compound  method  remark  result
MoIr3 on 3C-SiC(001)  r2SCAN meta-GGA  -  interface energy per unit area 0.99 J/m^2
Cmcm HfSi2(010) on I-42d MgGeAs2(001)  r2SCAN+rVV10 with HSE06 band edges  this method failed a lab check: a barrier's change between two metals on one substrate  barrier height ΦBn 0.77 eV; barrier height ΦBp 0.75 eV